Calculated properties

According to PET-OMat-S (machine-learned potential), CrFeBAs (Pmn21) has a cell volume per atom of 11.3 Å³/atom.
At the DFT (PBEsol) level, ordered Mg0.2Cd0.8O (R-3m) shows a cell volume per atom of 12.3 Å³/atom.